* tetragonal lanthanum rhodium gallium arsenide (LaRh2GaAs) (P4/nmm, tetragonal): r2SCAN meta-GGA reflectance (450 nm) 47 %, reflectance (550 nm) 44 %, reflectance (633 nm) 47 %, reflectance (650 nm) 48 %
* tetragonal Zr2Pd2In intermetallic (P4/mbm, tetragonal): r2SCAN meta-GGA reflectance (450 nm) 53 %, reflectance (550 nm) 54 %, reflectance (633 nm) 54 %, reflectance (650 nm) 55 %
* HfZr5N3 (Cmmm): r2SCAN meta-GGA reflectance (450 nm) 41 %, reflectance (550 nm) 42 %, reflectance (633 nm) 44 %, reflectance (650 nm) 45 %
* Ti2V2Al3 (Cmmm): r2SCAN meta-GGA reflectance (450 nm) 51 %, reflectance (550 nm) 56 %, reflectance (633 nm) 58 %, reflectance (650 nm) 58 %
* rhombohedral Pr2Zn17 intermetallic (R-3m, rhombohedral): r2SCAN meta-GGA reflectance (450 nm) 67 %, reflectance (550 nm) 60 %, reflectance (633 nm) 59 %, reflectance (650 nm) 59 %
* rhombohedral titanium iridium selenide (Ti3IrSe8) (R-3m, rhombohedral): r2SCAN+rVV10 reflectance (450 nm) 31 %, reflectance (550 nm) 33 %, reflectance (633 nm) 42 %, reflectance (650 nm) 41 %
* orthorhombic Ga5Al intermetallic (Cmmm, orthorhombic): r2SCAN meta-GGA reflectance (450 nm) 94 %, reflectance (550 nm) 94 %, reflectance (633 nm) 93 %, reflectance (650 nm) 93 %
* La4IrGa3 (Pmm2): r2SCAN meta-GGA reflectance (450 nm) 52 %, reflectance (550 nm) 53 %, reflectance (633 nm) 55 %, reflectance (650 nm) 54 %
* ZrPt5Zn4 (P4/mmm): r2SCAN meta-GGA reflectance (450 nm) 49 %, reflectance (550 nm) 58 %, reflectance (633 nm) 63 %, reflectance (650 nm) 63 %
* Y6Ge3SeS2 (C2/m): r2SCAN meta-GGA reflectance (450 nm) 33 %, reflectance (550 nm) 33 %, reflectance (633 nm) 37 %, reflectance (650 nm) 38 %
* tetragonal copper telluride (Cu3Te2) (P-421m, tetragonal): r2SCAN meta-GGA reflectance (450 nm) 31 %, reflectance (550 nm) 25 %, reflectance (633 nm) 22 %, reflectance (650 nm) 22 %
* orthorhombic barium platinum gallium silicide (BaPt3GaSi) (Cmcm, orthorhombic): r2SCAN meta-GGA reflectance (450 nm) 40 %, reflectance (550 nm) 40 %, reflectance (633 nm) 47 %, reflectance (650 nm) 48 %
* tetragonal TaNi6Zn intermetallic (P4/mmm, tetragonal): r2SCAN meta-GGA reflectance (450 nm) 60 %, reflectance (550 nm) 66 %, reflectance (633 nm) 70 %, reflectance (650 nm) 69 %
* Ru5Rh4 (I4/mmm): r2SCAN meta-GGA reflectance (450 nm) 77 %, reflectance (550 nm) 79 %, reflectance (633 nm) 79 %, reflectance (650 nm) 79 %
* orthorhombic scandium titanium nitride (ScTi2N2) (Immm, orthorhombic): r2SCAN meta-GGA reflectance (450 nm) 45 %, reflectance (550 nm) 42 %, reflectance (633 nm) 44 %, reflectance (650 nm) 45 %
* hexagonal LuNiZn4 intermetallic (P-6m2, hexagonal): r2SCAN meta-GGA reflectance (450 nm) 51 %, reflectance (550 nm) 52 %, reflectance (633 nm) 53 %, reflectance (650 nm) 52 %
* ScCuZn (P-6m2): r2SCAN meta-GGA reflectance (450 nm) 48 %, reflectance (550 nm) 51 %, reflectance (633 nm) 69 %, reflectance (650 nm) 71 %
* YPd (Pm-3m): r2SCAN meta-GGA reflectance (450 nm) 34 %, reflectance (550 nm) 48 %, reflectance (633 nm) 61 %, reflectance (650 nm) 61 %
* triclinic Ba2 In2 P1 Sb2 (P-1, triclinic): r2SCAN+rVV10 reflectance (450 nm) 47 %, reflectance (550 nm) 46 %, reflectance (633 nm) 45 %, reflectance (650 nm) 45 %
* monoclinic nickel iridium germanide (NiIr2Ge4) (C2/m, monoclinic): r2SCAN meta-GGA reflectance (450 nm) 46 %, reflectance (550 nm) 50 %, reflectance (633 nm) 51 %, reflectance (650 nm) 51 %
* cubic VMnFeIr intermetallic (F-43m, cubic): r2SCAN meta-GGA reflectance (450 nm) 66 %, reflectance (550 nm) 59 %, reflectance (633 nm) 66 %, reflectance (650 nm) 66 %
* tetragonal C1 N1 Ta2 (P4/mmm, tetragonal): r2SCAN meta-GGA reflectance (450 nm) 71 %, reflectance (550 nm) 86 %, reflectance (633 nm) 87 %, reflectance (650 nm) 88 %
* rhombohedral magnesium palladium arsenide (Mg3Pd4As) (R-3m, rhombohedral): r2SCAN meta-GGA reflectance (450 nm) 44 %, reflectance (550 nm) 56 %, reflectance (633 nm) 59 %, reflectance (650 nm) 60 %
* tetragonal yttrium platinum tin germanide (YPt7Sn2Ge2) (I4/mmm, tetragonal): r2SCAN meta-GGA reflectance (450 nm) 58 %, reflectance (550 nm) 54 %, reflectance (633 nm) 54 %, reflectance (650 nm) 54 %
* tetragonal lanthanum gold gallium germanide (La2Au4GaGe3) (P-4m2, tetragonal): r2SCAN meta-GGA reflectance (450 nm) 51 %, reflectance (550 nm) 55 %, reflectance (633 nm) 51 %, reflectance (650 nm) 51 %
* monoclinic Rh2PdSn4 intermetallic (C2/m, monoclinic): r2SCAN meta-GGA reflectance (450 nm) 49 %, reflectance (550 nm) 52 %, reflectance (633 nm) 57 %, reflectance (650 nm) 58 %
* Hf4PdCuP2 (Pm): r2SCAN meta-GGA reflectance (450 nm) 40 %, reflectance (550 nm) 41 %, reflectance (633 nm) 46 %, reflectance (650 nm) 46 %
* orthorhombic niobium arsenide (NbAs) (Cmcm, orthorhombic): r2SCAN meta-GGA reflectance (450 nm) 47 %, reflectance (550 nm) 51 %, reflectance (633 nm) 52 %, reflectance (650 nm) 53 %
* Y4RhIr2 (R-3m): r2SCAN meta-GGA reflectance (450 nm) 44 %, reflectance (550 nm) 52 %, reflectance (633 nm) 56 %, reflectance (650 nm) 56 %
* SrLa2Rh4As4 (Pmmm): r2SCAN meta-GGA reflectance (450 nm) 44 %, reflectance (550 nm) 47 %, reflectance (633 nm) 48 %, reflectance (650 nm) 48 %
* La2AuZn4Al3 (P-4m2): r2SCAN meta-GGA reflectance (450 nm) 54 %, reflectance (550 nm) 56 %, reflectance (633 nm) 57 %, reflectance (650 nm) 57 %
* tetragonal platinum gold bismuth antimonide (Pt7AuBi2Sb2) (I4/mmm, tetragonal): r2SCAN meta-GGA reflectance (450 nm) 56 %, reflectance (550 nm) 63 %, reflectance (633 nm) 68 %, reflectance (650 nm) 69 %